When MnRh$_{2}$Ir$_{5}$ in No. 139 is calculated with r²SCAN, the small-sphere absorption in water over the 400–700 nm range is 7.3 μm²/μm³ and the small-sphere absorption in water over the 700–1350 nm range is 2.0 μm²/μm³.
When Ca$_{2}$Zn$_{3}$GaAl$_{4}$ in No. 115 is calculated with r²SCAN, the small-sphere absorption in water over the 400–700 nm range is 10 μm²/μm³ and the small-sphere absorption in water over the 700–1350 nm range is 5.9 μm²/μm³.
When Sc2PdGe2 in P4/mbm is calculated with r²SCAN, the small-sphere absorption in water over the 400–700 nm range is 14 μm²/μm³ and the small-sphere absorption in water over the 700–1350 nm range is 6.1 μm²/μm³.
When ScIr2Al in P4/mmm is calculated with r²SCAN, the small-sphere absorption in water over the 400–700 nm range is 16 μm²/μm³ and the small-sphere absorption in water over the 700–1350 nm range is 4.9 μm²/μm³.
When Zr2GaSi in P21/m is calculated with r²SCAN, the small-sphere absorption in water over the 400–700 nm range is 13 μm²/μm³ and the small-sphere absorption in water over the 700–1350 nm range is 5.9 μm²/μm³.
When SrSn$_{2}$Bi in No. 123 is calculated with r²SCAN+rVV10, the small-sphere absorption in water over the 400–700 nm range is 13 μm²/μm³ and the small-sphere absorption in water over the 700–1350 nm range is 2.2 μm²/μm³.
We ran r²SCAN on HfZrCTe in No. 187 and found that its small-sphere absorption in water over the 400–700 nm range is 18 μm²/μm³ and its small-sphere absorption in water over the 700–1350 nm range is 5.9 μm²/μm³.
When LaMnRuGe2 in I-4m2 is calculated with r²SCAN, the small-sphere absorption in water over the 400–700 nm range is 15 μm²/μm³ and the small-sphere absorption in water over the 700–1350 nm range is 4.6 μm²/μm³.
We ran r²SCAN on Ca3Y5S8 in R-3m and found that its small-sphere absorption in water over the 400–700 nm range is 43 μm²/μm³ and its small-sphere absorption in water over the 700–1350 nm range is 11 μm²/μm³.
We ran r²SCAN on YMgNi$_{2}$Ga$_{2}$ in No. 164 and found that its small-sphere absorption in water over the 400–700 nm range is 24 μm²/μm³ and its small-sphere absorption in water over the 700–1350 nm range is 5.2 μm²/μm³.
When Mg$_{3}$Zn$_{7}$Al$_{2}$ in No. 166 is calculated with r²SCAN, the small-sphere absorption in water over the 400–700 nm range is 6.7 μm²/μm³ and the small-sphere absorption in water over the 700–1350 nm range is 1.8 μm²/μm³.
We ran r²SCAN on MgZnSn in No. 186 and found that its small-sphere absorption in water over the 400–700 nm range is 6.2 μm²/μm³ and its small-sphere absorption in water over the 700–1350 nm range is 2.6 μm²/μm³.
When SrY(BO$_{3}$)$_{2}$ in No. 148 is calculated with r²SCAN, the small-sphere absorption in water over the 400–700 nm range is 3.0 μm²/μm³ and the small-sphere absorption in water over the 700–1350 nm range is 11 μm²/μm³.
When ScP in No. 194 is calculated with r²SCAN, the small-sphere absorption in water over the 400–700 nm range is 12 μm²/μm³ and the small-sphere absorption in water over the 700–1350 nm range is 4.0 μm²/μm³.
We ran r²SCAN on Ca$_{4}$GaSn$_{3}$ in No. 25 and found that its small-sphere absorption in water over the 400–700 nm range is 13 μm²/μm³ and its small-sphere absorption in water over the 700–1350 nm range is 5.6 μm²/μm³.
When LaPtGe in No. 109 is calculated with r²SCAN, the small-sphere absorption in water over the 400–700 nm range is 18 μm²/μm³ and the small-sphere absorption in water over the 700–1350 nm range is 6.8 μm²/μm³.